Computed values

## substitutional hydrogen impurity on a host site 2.2 Å below the stepped (211) face of iridium, H off-centre in the vacancy, vacancy formation energy included
BEEF-vdW on rescaled rev-vdW-DF2 geometries results
remark: the same calculation in rev-vdW-DF2 missed its lab check on pure metals; metastable, as the impurity lies lower away from the site
E_sub(H_Ir), references ½ H2 gas and solid Ir: 1.38 eV
E_segr from a like site at 4.6 Å depth to this site (negative if exothermic): -0.74 eV

## reaction AlH(Cp)* → Al(Cp)* + H* on Al-terminated Ni2Al3(10-11)
r²SCAN+rVV10//rev-vdW-DF2 results
remark: the same calculation in rev-vdW-DF2 missed its lab check
activation barrier relative to the adsorbed reactant: 0.35 eV

## a-InGaO (In:Ga = 1:5), O atom (bonded to 3 Ga; 3.99 Å from the defect) at interstitial H (charge -1; as a hydroxyl; nearest metals Ga at 2.4 Å, Ga at 2.6 Å, Ga at 2.7 Å, Ga at 2.7 Å and Ga at 2.8 Å)
LAK on r²SCAN geometries results
remark: such values missed their lab check; a learned potential made the glass; metals trap two of the electrons, and in HSE06 such forms are almost never as stable as charge +1
¹⁷O C_Q: 5.32 MHz

## PtSSe on ZrS2 with the S plane at the interface (S-Pt-Se upward), sliding from AbC AbC to AbC BcA stacking, site order bottom to top, uppercase = anion, coherently strained layers
rev-vdW-DF2 results
remark: not checked against measurements
cell parameter a: 3.643 angstrom
Δ(V_vac,top − V_vac,bottom): 106.6 mV
magnitude of ΔP_2D/2 on switching (out-of-plane dipole per unit area): 0.472 pC/m

## hydroxylated wurtzite ZnO(0001) surface with 5.6 OH per nm² in bridge sites, surface Zn atom (bonded to 3 O; 1.4 Å below the adsorbate-free surface's top heavy atom) beside reacted SiH3(NiPr2) (split into C6H16NSi (on O) and H (on Zn)), coverage 0.92 × 10¹⁴ cm⁻²
r²SCAN on r²SCAN+rVV10 geometries results
remark: the slab has an unscreened polarization field; other products may be lower
net Bader charge of the zinc atom in the ground state: 1.23 e
q_Bader(Zn) with the core hole (hole charge included): 1.77 e

## Hf0.5Zr0.5O2:Pr (Pca2₁, 6.25% cation-site substitution, 1.56% of O sites vacant for charge balance), σ = 0, Hf15Zr15Pr2O63 SQS (one configuration), monodomain, direction 1 = longest axis, direction 3 = +P defined from the fluorite structure
PBEsol results
remark: not checked against measurements
piezoelectric stress constant e33: -1.51 C/m2
piezoelectric stress constant e31: -1.45 C/m2
piezoelectric stress constant e32: -1.63 C/m2
piezoelectric stress constant e15: -0.25 C/m2
piezoelectric stress constant e24: 0.68 C/m2

## the aqueous cleavage of the Si-Ge bond of SiH2(OH)-GeH3 (a cluster model of SiGe) by acid hydrolysis with H3O⁺, 3 further explicit waters, etchant at 1 mol/L, direct path with no adduct
ωB97M-V/SMD//B3LYP-D4 results
remark: this method missed its lab check; in ωB97M-V/SMD it lies below a neighboring minimum, so is no barrier from that side; probably too high, as the hydronium must stay beside the bond
Gibbs free energy of TS2 (2 H transfers) relative to the separated reactants at 25 °C: 109.0 kJ mol⁻¹

## InGaZnO4 in P2/m, N on O's site next to N on O's site, Ga and Zn ordered in rows, charge +1, spin 1/2, on the O site with 2 Ga and 2 Zn at a mean 1.99 Å and the O site with 2 Ga and 2 Zn at a mean 1.99 Å, about C2h symmetry, nucleus: Ga with 3 O at 1.80 to 1.87 Å and 1 N at 1.85 Å, 1.85 Å from the atom with the most spin, mean of 2 alike
PBEsol on HSE06 geometries results
remark: the isotropic part lacks core polarization
Fermi contact term for ⁶⁹Ga: -51.7 MHz
⁶⁹Ga anisotropic hyperfine parameter b (A∥ = a + 2b): 2.11 MHz

## 2H-tungsten(IV) selenide in P63/mmc, O_Se-Cl_Se complex, 2H polytype, at the measured lattice, charge +1, C3v symmetry, local vibrational mode: the 2nd highest of 4, 2-fold degenerate
r2SCAN results
harmonic wavenumber shift Δν on substituting ¹⁸O for ¹⁶O at the defect's oxygen site: -27.6 cm-1

## low-cristobalite SiO2(101) (single-silanol coverage: 4.9 nm⁻²), band of the Hf-O stretch of O bonded to Hf and Si (mixed with the symmetric Si-Cl stretch of Cl bonded to Si; skeletal bend at Si bonded to three Cl and O; one mode per cell) at the reacting site after the step Hf-O-H* + SiCl4 → Hf-O-SiCl3* + HCl (earlier: HfCl4 binds at O-H and loses Cl as HCl, then H2O replaces the grafted group's Cl with OH, releasing HCl (three times)), cell covering 1.6 square nanometres
PBEsol results
remark: such values missed their lab check in r2SCAN+rVV10; another conformer than in r2SCAN+rVV10; the product may have lower forms
wave number (harmonic): 536 cm-1

## pristine surface of amorphous HfO2, surface Hf atom (bonded to 5 O, and to Cl of the adsorbate; 1.7 Å below the adsorbate-free surface's top heavy atom) beside reacted HfCl4 (split into Cl3Hf (on Hf and O) and Cl (on Hf)), coverage 0.84 × 10¹⁴ cm⁻²
r²SCAN on r²SCAN+rVV10 geometries results
remark: one small patch, and a learned potential made the glass; other products may be lower
net Bader charge of the hafnium atom in the ground state: 2.59 e
q_Bader(Hf) with the core hole (hole charge included): 2.71 e

## a shorted capacitor of polar (Pca21) ZrO2 (001) between Ta(110) electrodes, 8 cation planes thick, bcc Ta strained to fit the film, abrupt single-domain model, polarization counted from cubic fluorite
PBEsol with a finer k-mesh on r²SCAN+rVV10 geometries results
remark: the same calculation in HSE06 missed its lab check
Schottky barrier for electrons ΦBn (P away from the contact): 0.80 eV
φBn at the interface where P points from the film into the electrode: 1.22 eV

## a-GaZnO (Ga:Zn = 1:1), O atom (of a hydroxyl; neighbours Ga at 1.89 Å (which has 4 O), Ga at 2.15 Å (5 O); H at 0.999 Å; 1.0 Å from the defect) at interstitial H (charge +1; as a hydroxyl; nearest metals Ga at 2.4 Å, Zn at 2.6 Å, Zn at 2.6 Å, Ga at 2.6 Å and Zn at 2.7 Å)
r²SCAN with a full core hole results
remark: such values missed their lab check; a learned potential made the glass
O K-edge onset energy relative to that of the same atom in the defect-free cell: 1.48 eV
ΔE_centroid (O K-edge XAS, relative to the same atom without the defect): 1.04 eV

## N diffusion along the (10-11)[1-210] symmetric tilt grain boundary in hcp Ti
PBEsol results
remark: the same calculation in r2SCAN missed its lab check
segregation energy relative to the most stable site in bulk Ti (negative = favourable): -0.04 eV

## the reaction HCOOH* → COOH* + H* on Rh(211) precovered with 1.7 (EtCp) per nm², 1.78 nm² cell
harmonic transition-state theory on RPBE//rev-vdW-DF2 results
log10(k1/s⁻¹), forward step, T = 200 °C: 11.1
log10(k1/s⁻¹), forward step, T = 300 °C: 11.3
log10(k1/s⁻¹), forward step, T = 400 °C: 11.5
log10 of the reverse reaction rate per site in s⁻¹ at unit coverages and 300 °C: 5.0

## aqueous conversion of [WOCl(OH)3(H2O)]⁻ (distorted octahedral, doublet) to [WOCl(OH)3]⁻ (trigonal bipyramidal, doublet), reaction balanced with liquid water
ωB97M-V/SMD//B3LYP-D4 with no outer waters results
remark: not checked against measurements
standard Gibbs energy difference (products − reactants) at 25 °C: -8.2 kJ mol⁻¹

## HfO2:Sc (Pca2₁, 12.5% cation-site substitution, 3.12% of O sites vacant for charge balance), (111) layer under equibiaxial strain of -2%, one Hf28Sc4O62 special quasi-random cell, domain-wall-free switching with interchange of spacer and polar sublayers
PBEsol results
remark: the same calculation in r2SCAN+rVV10 missed its lab check; real films switch at far lower fields
intrinsic coercive field from the maximum slope of the switching path, forward: 11.0 MV/cm
intrinsic coercive field from the maximum slope of the switching path, backward: 6.9 MV/cm

## Hf0.5Zr0.5O2:Eu (Pca2₁, 6.25% cation-site substitution, 1.56% of O sites vacant for charge balance), zero stress, single Hf15Zr15Eu2O63 SQS, homogeneous polarization switching via Pbcm, O ions crossing the cation planes
r2SCAN results
remark: not checked against measurements
polarization reversal barrier: 152.1 meV per formula unit
energy difference between the reversed and initial states at fixed dopant positions: 4.4 meV per formula unit
½ΔP on switching, c-axis component: 67.3 μC cm⁻²

## porous organosilicate glass (SiCOH) with a CH3:Si ratio of 2:3 (Si27C18O45H54 model), reaction Si-O + H2S → Si-SH + H-O of one molecule with one Si-O bond, one bond chosen as representative, 1.62 Å long, coordination 3 O + 1 C at the attacked Si and 2 Si at the leaving O, angle at that O 141°
r²SCAN+rVV10 results
remark: this method missed its lab check on reaction energies; the glass is a bond-switching model
E(product) − E(empty glass) − E(free molecule): 0.70 eV

## amorphous In-Ga-Zn oxide (In:Ga:Zn = 2:1:2), O atom (bonded to 1 In, 1 Ga and 1 Zn at 1.85 to 2.07 Å), defect-free, quenched sample 6
r²SCAN with semicore states results
remark: such values missed their lab check; a learned potential made the glass
¹⁷O C_Q: 5.14 MHz

## bare rutile SnO2(110), etch step ClF3(g) → ClF2 (on 1 O) + F (on 1 Sn) (ClF3 breaking its Cl-F bond), 1.29 nm² cell
r²SCAN+rVV10 results
remark: sensitive to the slab's thickness
ZPE correction to E_ads (before reaction): 0.03 eV
ΔE_ZPE for forming the product from the separated reactants: 0.03 eV

## Si on Nb's site in amorphous Ni60Nb40, mean over sites
RPBE on r²SCAN geometries results
remark: not checked against measurements; a learned potential made the glass; only 1 site gave a value; sites were chosen for an easy hop of the host's atom
vacancy exchange barrier with a neighboring Nb vacancy: 0.18 eV

## MoF6 on θ-TaN(0001) with a full NH layer in place of the next N layer, associative (non-dissociative) adsorption at 1.12 nm⁻²
r²SCAN+rVV10 results
remark: an idealized termination; a bond of the surface opens
adsorbate charge state from Bader charge analysis (net charge, electron gain negative): -1.66 e
ΔWF on adsorption: 2.66 eV
absolute value of the Hirshfeld magnetic moment on the adsorbate: 0.99 μ_B

## clean Si0.25Ge0.75(001)-2×1, band of the umbrella of CH3 bonded to Si (one mode per cell) at the reacting site after the step SiH3CH3(g) → SiH2CH3* + H* (at the two atoms of one dimer (bare Si and bare Si)), cell covering 2.5 square nanometres
PBEsol results
remark: not checked against measurements; the product may have lower forms; rough, from few k-points
IR intensity per cell summed over both in-plane directions: 1.7 km/mol